With HSE, we obtain for interstitial Zr in diamond cubic Si (Fd-3m) (charge +2, spin 1, about C3v symmetry, nucleus: Si with 4 Si at 2.34 to 2.46 Å and 1 Zr at 2.85 Å, 2.85 Å from the atom with the most spin, mean of 3 alike) (remark: the isotropic part lacks core polarization) a smallest-magnitude principal value of the ²⁹Si hyperfine tensor of 1.30 MHz, a ²⁹Si hyperfine parameter A2 (principal values ordered by magnitude) of 1.91 MHz and a silicon-29 hyperfine interaction along the principal axis of strongest coupling of -18.5 MHz.

With transition-state theory on r²SCAN+rVV10, we obtain for HfCl4 adsorbed on a full inhibitor layer of trichloro(propyl)silane (bound by Si(nPr)Cl3 → SiC3H7* + 3 Cl*; 1.3 per nm²), less one molecule per cell, on bare W(110) slab (1.48 nm² slab cell, gas phase at 10 Pa) (remark: not checked against measurements; with estimated vibrations) a log10 of the equilibrium fractional coverage by the intact molecule at 250 °C, ignoring reactions of 0.0.

Calculations on an isolated Zn⁰–Cd⁰ atom pair (collision treated classically, repulsive wall only, lowest state found, as a function of relative translational energy) with scalar-relativistic r²SCAN (remark: not checked against measurements) yield a σMT(E = 100 eV) of 4.43 Å², a σMT(E = 300 eV) of 2.81 Å², a σMT(E = 1000 eV) of 1.51 Å² and a σMT(E = 3000 eV) of 0.808 Å².

With r²SCAN, we obtain for Cr3Si-type Nb3Sb (r2SCAN-relaxed structure) an average Fermi velocity of 3.68 ×10⁵ m/s.

Calculations on Zr randomly substituted for Al in zirconium trialuminide (I4/mmm, tetragonal) (Al3Zr-type structure, defects on 16% of Al positions, 12.0 per 100 lattice sites overall) with GGA-PBEsol yield a root mean square deviation (RMSD) of atomic positions from the lattice sites of 0.13 Å and a largest principal strain against the perfect crystal at equal volume (in any cell, uncertain by up to 2 points) of 2.2 %.

With r²SCAN with semicore states, we obtain for an O atom (bonded to 1 In, 2 Ga and 1 Zn at 1.90 to 2.13 Å) in amorphous oxide with a metal composition of In:Ga:Zn = 2:2:1 (no defects, quench #8) (remark: such values missed their lab check; a learned potential made the glass) a ¹⁷O quadrupolar coupling constant C_Q of 2.13 MHz.

With rev-vdW-DF2, we obtain for the elementary step cyclo[CH2CH2CH2CHCH2CH2CHCH]* → 1,5-COD* + H* over Rh(111) (cod: 1,5-cyclooctadiene) (remark: not checked against measurements) an energy change of the surface reaction, each species adsorbed on its own of -0.30 eV.

Calculations on an O atom (bonded to 1 In and 2 Ga at 1.88 to 2.13 Å) (the lower in coupling of 2 such) in amorphous InGaO_x (In/Ga = 1/5) (no defects, quench #2) with LAK on r²SCAN geometries (remark: such values missed their lab check; a learned potential made the glass) yield a ¹⁷O quadrupolar coupling constant C_Q of 4.95 MHz.

Calculations on C_O-Si_Hf in monoclinic hafnium dioxide (charge +2, on the O site with 3 Hf at 2.04 to 2.14 Å, atom: C with 2 O at 1.44 to 1.48 Å, 1 Si at 1.84 Å and 1 Hf at 2.41 Å, part of the defect) with HSE06 ΔSCF on r²SCAN geometries (remark: such values missed their lab check) yield a C 1s binding energy minus that of interstitial carbon in charge state +4 of -6.41 eV.

With PBE0-D3(BJ)//ωB97X-D3(BJ), we obtain for gaseous CH3OO (name: methylperoxyl radical) (remark: the ion is at best metastable) an adiabatic ionization energy of 10.10 eV.

Calculations on the fourth transition state in the aqueous cleavage of the Si-N bond of Si(NH2)3-NHSi(OH)3 (a cluster model of silicon nitride) by HF (3 further explicit waters, etchant at 1 mol/L, associative path; at this point: Si-N breaks) with B3LYP-D4/C-PCM yield a r(Si–N_leaving) of 2.454 Å and an imaginary-mode frequency νi (magnitude) of 130 cm⁻¹.

With optB88-vdW//rev-vdW-DF2, we obtain for the reaction Ni(tmeda)Cl2* + H* → Ni(tmeda)Cl* + HCl* on Ni-terminated δ-Ni2Si(100) (axes b < a < c) (tmeda: tetramethylethylenediamine) (remark: the same calculation in rev-vdW-DF2 missed its lab check; only an estimate, as no saddle converged) an activation energy Ea (reference: reactants adsorbed separately) of 1.11 eV.

With LAK on r²SCAN geometries, we obtain for an O atom (bonded to 4 In at 2.18 to 2.22 Å) in am-In2O3 (no defects, quench #1) (remark: such values missed their lab check; a learned potential made the glass; the sign means little, as η is near 1) a ¹⁷O quadrupolar coupling constant C_Q of -1.72 MHz.

Calculations on SiClI2* → SiI2* + Cl* on Co/Si-terminated CoSi2(110) with r²SCAN+rVV10//rev-vdW-DF2 (remark: the same calculation in rev-vdW-DF2 missed its lab check) yield an energy barrier for the surface reaction from the adsorbed initial state of 0.51 eV.

Calculations on an O vacancy with added Cl near the interface of orthorhombic Hf0.5Zr0.5O2(100) on amorphous SiO2 (0.7 Å into the orthorhombic Hf0.5Zr0.5O2 from interface 1) with HISS (remark: one site in one model; not checked against measurements) yield a passivation reaction energy (negative if exothermic) exchanging atoms with Cl2 molecules (Fermi level at mid-gap of orthorhombic Hf0.5Zr0.5O2) of -0.17 eV and a passivation reaction energy (negative if exothermic) from HCl, releasing 1/2 H2 (Fermi level at mid-gap of orthorhombic Hf0.5Zr0.5O2) of 0.85 eV.

Calculations on Te_O in beta-gallia (C2/m, monoclinic) (O sublattice position coordinated by 3 Ga atoms, mean separation 1.91 Å, total spin magnetization 0 μB (charge state +6), 1 μB (charge state +5), metastable state of the +6 defect) with HSE (remark: it has rearranged away from the named sites; the same atoms are lower as another defect; one charge is never the lowest (negative U); an unsure charge correction; the host also self-traps holes; such energies were too low in their lab check) yield a vertical photoionization energy for hole emission from charge state +6 of 3.14 eV.

With B2GP-PLYP-D3(BJ)//ωB97X-D3(BJ), we obtain for the gas-phase dissociative ionization e⁻ + VCl3(NMe2) → VCl3 + NMe2⁺ + 2 e⁻ (remark: not checked against measurements; spin-contaminated; a ground state's spin is unsure; the ion is taken intact, though it has a lower isomer) a thermochemical onset at 0 K of 11.09 eV.

Calculations on (Ca, Ge)-codoped w-GaN with Ca on 16.7% and Ge on 16.7% of cation sites (zero stress, one Ga32Ca8Ge8N48 special quasirandom structure (SQS)) with r²SCAN+rVV10 (remark: not checked against measurements) yield a lattice constant a of 3.267 Å and a c-axis lattice parameter of 5.264 Å.

Calculations on the reaction aniline → NHPh* + H* (by N-H scission, with the H going to the surface's O) on 0.50 ML O/Mo(110) in the (2×1) phase (3-fold hollow sites) (1.12 nm² supercell) with optB88-vdW//r²SCAN+rVV10 (remark: r2SCAN+rVV10 missed its lab check on barriers) yield a transition-state energy relative to the adsorbed state of 0.87 eV and a transition-state energy relative to the separated reactants of -0.48 eV.

Calculations on the gas-phase abstraction MoO2I2 + H → MoO2I + HI with CCSD(T)//ωB97X-D3(BJ) (remark: the same calculation in ωB97M-V missed its lab check on activation energies; the saddle lies below the separated products; part of the path wasn't followed, so the barrier may be higher; a far lower saddle may exist; its basis overbinds saddles with such heavy atoms, so the barrier is probably too low) yield a transition-state enthalpy at 298 K (relative to the separated reactants, doublet path) of -62.1 kJ/mol.

Calculations on Si_Se in monoclinic arsenic(III) selenide (P2_1/c, monoclinic) (4e position, CN = 2 (As), average neighbour distance 2.43 Å) with r²SCAN+rVV10 yield a nearest-neighbor Si-Se distance (charge state +2) of 2.27 Å, a silicon displacement from the lattice site in the +2 charge state of 1.73 Å, a nearest-neighbor Si-Se distance (charge state +1) of 2.26 Å, a silicon displacement from the lattice site in the +1 charge state of 1.60 Å, a nearest-neighbor Si-As distance (charge state 0) of 2.39 Å and a silicon displacement from the lattice site in the 0 charge state of 0.74 Å.

Calculations on the gas-phase reaction Y(dmae)3 → Y(dmae)2 + dmae (dmae: 2-dimethylaminoethoxo) with a collision-limit estimate on ωB97M-V//PBE0-D3(BJ) (remark: not checked against measurements; the functionals disagree widely) yield an upper-bound log10 k(p→∞) at 200 °C, with k in s⁻¹ of -39.4, an upper-bound log10 k(p→∞) at 300 °C, with k in s⁻¹ of -28.8 and an upper-bound log10 k(p→∞) at 400 °C, with k in s⁻¹ of -21.3.

Calculations on carbon atom replacing selenium in a free-standing InSe monolayer with r²SCAN+rVV10 with spin–orbit coupling (remark: such values missed their lab check) yield a charge-state transition level (+1/0) referenced to the VBM of -0.02 eV, a charge-state transition level (+1/0) under the CBM of 2.06 eV, an absolute (+1/0) transition level (vacuum level = 0) of -6.26 eV, a charge-state transition level (0/−1) referenced to the VBM of 1.32 eV, a charge-state transition level (0/−1) under the CBM of 0.72 eV and an absolute (0/-1) transition level (vacuum level = 0) of -4.92 eV.

Calculations on 4-methylamino-3-penten-2-one adsorbed on bare Cu(111) (coverage 1.14 per nm², intact) with rev-vdW-DF2 yield a shortest bond length between an O atom of the adsorbate and an Cu atom of the surface of 2.18 Å.